Computed values

At the RPA@PBEsol level, MgTi₂C (R3̄m) (remark: doubtful: it includes the strain energy of another functional's geometry) shows a ΔH_f of -0.5 eV per atom. According to PET-MAD-S 1.6 (machine-learned potential), ScInCS (P2/m) has a ΔH_f of -0.7 eV per atom. According to r2SCAN+rVV10, Cd₃Pb₂Se₄Te (R3m) has a ΔH_f of -0.5 eV per atom. According to DFT-PBEsol, HfTiRhAg₃ (P4mm) has a ΔH_f of -0.3 eV per atom. According to DFT-HSE06, TiMo₂TaSi₄ (Pmm2) (remark: doubtful: it includes the strain energy of another functional's geometry) has a ΔH_f of -0.3 eV per atom. At the MS2 level, Sr₂MgSe₃ (P3̄m1) shows a ΔH_f of -1.9 eV per atom. According to DFT-HSE06, Li₂CaPH (Cmcm) (remark: doubtful: it includes the strain energy of another functional's geometry) has a ΔH_f of -0.8 eV per atom. According to DFT (LDA), Cd7S5SeTe (R3m) (remark: doubtful: it includes the strain energy of another functional's geometry) has a ΔH_f of -0.6 eV per atom. According to DFT-PBEsol, Ni₅AuIn₂ (I4/mmm) has a ΔH_f of -0.1 eV per atom. According to DFT-PBEsol, V₃GaC (Cmcm) has a ΔH_f of -0.5 eV per atom. According to MS-PBEl, CdGaPTe (R3m) has a ΔH_f of -0.2 eV per atom. At the MACE-MPA-0+D3(BJ) (machine-learned potential) level, In7GaSb5As3 (P3m1) shows a ΔH_f of -0.1 eV per atom. At the SevenNet-l3i5 (machine-learned potential) level, PbRuO₃ (P6₃/mmc) shows a ΔH_f of -0.9 eV per atom. According to PET-OMAD-S+D3(BJ) (machine-learned potential), Na₅AuCl₄ (C2/m) has a ΔH_f of -1.5 eV per atom. According to DFT-HSE06, Hf₃Nb₃Ru₄Ir₂ (P4/mmm) has a ΔH_f of -0.6 eV per atom. According to DFT-HSE06, SnGe₂C₃Si₂ (P1) has a ΔH_f of 0.4 eV per atom.